DFT results

compound & space group & system & theory & remark & result \\
\hline
SrAg$_{2}$ & Imma & relaxed using the r2SCAN functional, a the shortest axis and c the longest & PBEsol + Boltzmann transport with a constant mean free path & not checked against measurements & Δρ$_{⊥}$/ρ$_{0}$ (orbital, averaged over three axes, Bλ = 100 T·nm) 2.2 %; Δρ$_{⊥}$/ρ$_{0}$ (orbital, averaged over three axes, Bλ = 1000 T·nm) 51 %; ordinary (orbital) longitudinal magnetoresistance averaged over three axes at a field–mean-free-path product of 100 T nm 1.2 %; ordinary (orbital) longitudinal magnetoresistance averaged over three axes at a field–mean-free-path product of 1000 T nm 18 % \\
aluminum nitride & - & complex of a substitutional oxygen impurity at the nitrogen site and a missing nitrogen atom, charge +1, spin 1/2, about Cs symmetry, nucleus: N with 4 Al at 1.87 to 1.90 Å, 3.68 Å from the atom with the most spin, mean of 2 alike & HSE06 & - & p-orbital spin population in the atom's PAW sphere 0.014 electrons \\